Simulation summary

A C atom (bonded to 3 H and N; one of 8 alike) of intact adsorbed Mo(NMe2)4 on (0001) face of ruthenium with 25% of its hcp hollows filled by oxygen in a 2×2 superstructure (surface coverage 0.99 nm⁻²) was studied in r²SCAN on r²SCAN+rVV10 geometries (remark: partly dissociated, with a bond stretched by over 18%), where its C Bader charge (ground state) equals 0.27 e, its Bader charge on core-ionised C, counting the hole's positive charge equals -0.81 e, its core-hole-induced increase in the adsorbate's Bader electron count (overestimates CT) equals 0.63 and its initial-state ΔBE(C 1s) range across like atoms (max − min) equals 0.85 eV.

RP Ba₃Hf₂O₇ ((001) film at +2% biaxial strain, space group Cmcm, the ideal Ruddlesden-Popper cell's axes a ≤ b, single domain at 0 K and fixed strain) was studied in LDA (remark: not checked against measurements; functionals give different space groups), where its lowest eigenvalue of ε(0) equals 19.8, its intermediate principal static dielectric constant equals 55.2 and its static dielectric constant κ along the highest-permittivity principal axis equals 79.5.

gaseous HfCpH3⁻ (doublet, anion of: (cyclopentadienyl)trihydridohafnium) was studied in ωB97X-D3(BJ), where its Hirshfeld charge on Hf equals 0.21 e, its Hirshfeld partial charge on the cyclopentadienyl (Cp) ligand equals -0.44 e, its lowest Hirshfeld charge on a terminal H atom bonded to the central Hf equals -0.27 e, its maximum Hirshfeld charge q of an individual terminal H on the central Hf atom equals -0.25 e, its Hirshfeld Nα − Nβ for the Hf atom equals 0.62 and its total Hirshfeld spin population of the C5H5 fragment equals 0.32.

A top Li atom (originally bonded to 5 F) carrying 1 NMe2 (the surface has 1 F fewer) on LiF(100) (1.18 nm² cell) was studied in r²SCAN+rVV10, where its QTAIM charge of the Li atom equals 0.91 e, its sum of the Bader charges of the ligands equals -0.89 e, its Δz of the Li atom (positive outward) equals 0.23 Å, its shortest bond length between the Li atom and the surface equals 2.01 Å and its no. of Li-surface bonds left equals 4.

Within transition-state theory on PBE0-D3(BJ), the gas-phase reaction Hf(OMe)4 + H2O → Hf(OH)(OMe)3 + MeOH (remark: not checked against measurements; the saddle lies below the separated products; the reactants first form a complex; the barrier from the reactants' complex may be much higher) is found to have a base-10 logarithm of the per-molecule reaction rate in s⁻¹ at 200 °C and p(co-reactant) = 100 Pa of 4.0, a base-10 logarithm of the per-molecule reaction rate in s⁻¹ at 300 °C and p(co-reactant) = 100 Pa of 3.9 and a base-10 logarithm of the per-molecule reaction rate in s⁻¹ at 400 °C and p(co-reactant) = 100 Pa of 3.9.

Within HSE06-D3(BJ)//r²SCAN+rVV10, the reaction O-H* + MoF6 → O-MoF5* + HF on amorphous Si₂N₂O (1.7 NH₂/nm², 3.4 OH/nm², 3.4 NH/nm²) (1.18 nm² periodic slab model) (remark: r2SCAN+rVV10 missed its lab check on barriers; its edge-sharing tetrahedra may be unusually reactive; one patch of a glass that a learned potential made; the slab has a lower form) is found to have an ETS relative to the separated reactants of -0.35 eV.

Within DD-RSH-CAM, In_Hf in triclinic HfZrO₄ (HZO) [P1̄] (alloy with ordered site occupancies) is found to have a minimum In–O interatomic distance in charge state +3 of 2.11 Å, a displacement of In from the lattice site in charge state +3 of 0.32 Å, a minimum In–O interatomic distance in charge state +2 of 2.06 Å, a displacement of In from the lattice site in charge state +2 of 0.31 Å, a minimum In–O interatomic distance in charge state +1 of 2.08 Å and a displacement of In from the lattice site in charge state +1 of 0.23 Å.

An O atom (bonded to 1 In, 1 Ga and 1 Zn; 3.47 Å from the defect) at interstitial H (charge -1; as a hydroxyl; nearest metals Zn at 2.3 Å, Ga at 2.5 Å, Ga at 2.5 Å, Zn at 2.6 Å and Zn at 2.8 Å) in amorphous 2:1:2 indium-gallium-zinc oxide was studied in HSE06 on r²SCAN geometries (remark: such values missed their lab check; a learned potential made the glass; metals trap two of the electrons, and in HSE06 such forms are almost never as stable as charge +1), where its ¹⁷O NMR quadrupolar coupling parameter C_Q equals 5.70 MHz.

Within r2SCAN, a Zn atom (bonded to 4 O; 3.92 Å from the defect) at interstitial H (charge -1; as H on metal; nearest metals Zn at 1.6 Å, In at 1.9 Å, Zn at 2.9 Å, In at 3.1 Å and Ga at 3.2 Å) in InGaZnO₄ (amorphous, quench rate = 270 K/ps) (remark: such values missed their lab check; a learned potential made the glass; usually not the lowest form at this charge) is found to have a ⁶⁷Zn NQCC (C_Q) of 24.9 MHz and a quadrupole asymmetry parameter η of 0.47.

rutile-type TiO₂ with 1 substitutional Mg on the Ti sublattice and 1 vacancy on the O sublattice per 8-formula-unit cell (film orientation: (001), biaxial strain: +2%, space group: Cm, configuration: lowest in energy found) was studied in HSE06 on r²SCAN+rVV10 geometries (remark: not checked against measurements), where its calculated bandgap energy equals 3.84 eV.

Within RPBE, cubic CoSi₂ (cobalt disilicide) [Fm3̄m] (C1 (fluorite) structure, fully relaxed tensile deformation in the [100] direction) (remark: past the first instability in r2SCAN) is found to have a true tensile stress at 60% strain of 34.8 GPa, a true tensile stress at 62.5% strain of 34.6 GPa, a true tensile stress at 65% strain of 34.3 GPa and a true tensile stress at 67.5% strain of 34.0 GPa.

Within r²SCAN on r²SCAN+rVV10 geometries, an F atom (bonded to Si of the surface; one of 2 alike) of reacted F2 (split into 2 × F (on Si)) on fully H-covered Si(110) (one terminal H per top Si) (surface coverage 0.80 nm⁻²) (remark: other products may be lower) is found to have a F Bader charge (ground state) of -0.85 e, a Bader charge on core-ionised F, counting the hole's positive charge of -0.04 e, a core-hole-induced increase in the adsorbate's Bader electron count (overestimates CT) of 0.17 and an initial-state ΔBE(F 1s) range across like atoms (max − min) of 0.15 eV.

the isolated neutral Li–Sb diatomic system (unrestricted formalism, lowest electronic state obtained) was studied in scalar-relativistic r²SCAN, where its ⟨S²⟩ at 0.8 Å equals 0.00, its ⟨S²⟩ at 0.9 Å equals 0.00, its ⟨S²⟩ at 1 Å equals 0.00, its ⟨S²⟩ at 1.1 Å equals 0.00, its ⟨S²⟩ at 1.2 Å equals 0.00 and its ⟨S²⟩ at 1.3 Å equals 0.00.

The reaction O-H* + Hf(MeCp)2Me2 → O-Hf(MeCp)Me2* + MeCpH (Hf(MeCp)2Me2 = dimethylbis(methylcyclopentadienyl)hafnium) on β-Si₃N₄(0001) with 6.0 OH/nm² and 6.0 NH/nm² (1.50 nm² periodic slab model) was studied in rev-vdW-DF2//r²SCAN+rVV10 (remark: r2SCAN+rVV10 missed its lab check on barriers; a lower path may exist; the slab has a lower form), where its reaction barrier from the adsorbed state equals 1.61 eV and its ETS relative to the separated reactants equals 0.96 eV.

Within ωB97M-V/SMD//B3LYP-D4 with no outer waters, the aqueous [Ru(NO₃)₂(H₂O)₄]⁺ ion (octahedral, doublet, ligand bound by 2 O; ligand, in any protonation state: nitrate) is found to have a Wiberg bond order between ruthenium and the coordinating oxygen of the ligand of 0.48, a lowest Ru–OH2 Wiberg bond index of 0.34 and a largest Ru–O(water) Wiberg bond index of 0.37.

Within rev-vdW-DF2//r²SCAN+rVV10, the reaction Cl(g) → Cl(surface) on initially clean Mo(100) after adsorption of 10.1 Cl atoms per nm² (in-plane supercell area: 0.79 nm2) (remark: r2SCAN+rVV10 missed its lab check; r2SCAN+rVV10's magnetism here may be an artefact) is found to have an average reaction energy from zero to this coverage of -4.24 eV.

Within HSE06 on r²SCAN geometries, an In atom (bonded to 5 O; 3.15 Å from the defect) at an O vacancy holding one H (charge +1; as H on metal; the missing O was bonded to 2 In and 1 Ga; nearest metals Ga at 1.6 Å, In at 2.1 Å, In at 2.9 Å, In at 3.1 Å and Ga at 3.2 Å) in amorphous 4:2:3 indium-gallium-zinc oxide (remark: such values missed their lab check, which had only other elements; a learned potential made the glass) is found to have a ¹¹⁵In C_Q of 210 MHz.

Within RPBE//rev-vdW-DF2, SiCl adsorbed on Rh(211) precovered with 23.4 Si per nm² (1.07 nm² cell) (remark: the same calculation in rev-vdW-DF2 missed its lab check on clean surfaces; the surface itself rearranges; the layer rearranges into a lower form than its reference; an adsorbed state may be short-lived) is found to have a reaction energy to form it from the gases SiH₄, HCl and H₂ of 2.29 eV and a change in adsorption energy relative to the clean surface (positive = weaker binding) of 5.27 eV.

Within BEEF-vdW on rev-vdW-DF2 geometries, an ordered monolayer of the phosphonic acid C4H11O3P (R-PO(OH)2 → RPO3H* + H*, R = butyl, H* on a surface anion) on Al₂O₃(0001) (α phase, clean surface) (coverage 5.11 molecules nm⁻², 1 per surface cell) (remark: not checked against measurements; protons moved, so the layer isn't quite the equation's product; includes a rearrangement of the surface) is found to have a grafting energy per molecule from the vapour onto the ungrafted surface (favourable when negative) of -2.99 eV.

Within r²SCAN-D4/SMD//B3LYP-D4 with no outer waters and a literature proton hydration energy, the aqueous equilibrium [Sb(OH)6]⁻ + Cl⁻ + H⁺ ⇌ [SbCl(OH)5]⁻ + H2O (remark: not checked against measurements, and ωB97M-V/SMD's mean absolute error on binding constants is 8.1 log units) is found to have a common logarithm of the reaction equilibrium constant at 25 °C of 9.7.

Within r²SCAN + Landauer transport, the Σ3 [11̄0] asymmetric tilt grain boundary joining (110) and (114) grain faces in CsCl-type IrAl (remark: this method missed its lab check on pure metals' clean boundaries; may not be converged) is found to have a Sharvin-corrected specific resistance of 10.3 fΩ m², a mean electron reflectivity seen from the (110) grain of 76.0 %, a mean electron reflectivity seen from the (114) grain of 76.5 % and a Landauer conductance divided by cross-sectional area of 0.07389 ×10¹⁵ S/m².

A surface O atom (bonded to 4 Mg, and to Zr of the adsorbate; 0.4 Å above the adsorbate-free surface's top heavy atom) beside intact adsorbed Zr(NEtMe)4 on clean MgO(100) (surface coverage 0.71 nm⁻²) was studied in HSE06 ΔSCF on r²SCAN+rVV10 geometries (remark: its lab check passed, but had no case like this), where its O 1s BE (vs. E_vac of the adsorbate-free surface, one-point calibration to experiment) equals 533.88 eV and its O 1s BE shift from the substrate signal equals 0.19 eV.

Li_Ti in orthorhombic TiSi₂ (titanium disilicide) [Fddd] (chemical potentials bounded by the elemental phases or spontaneous vacancy formation, competing compounds not considered) was studied in PBEsol on r²SCAN geometries (remark: not checked against measurements), where its heat of solution of bulk lithium at the Ti-rich limit equals 2.77 eV and its heat of solution of bulk lithium at the Si-rich limit equals 0.76 eV.

Within LAK on r²SCAN geometries, a Zn atom (bonded to 4 O; to 5 O without the defect; 2.88 Å from the defect) at an O vacancy holding one H (charge +1; as H on metal; the missing O was bonded to 1 Ga and 3 Zn; nearest metals Zn at 1.7 Å, Zn at 1.9 Å, Zn at 2.2 Å, Ga at 2.9 Å and Zn at 2.9 Å) in amorphous In-Ga-Zn oxide (In:Ga:Zn = 1:3:6) (remark: such values missed their lab check; a learned potential made the glass) is found to have a ⁶⁷Zn NQCC (C_Q) of 46.2 MHz.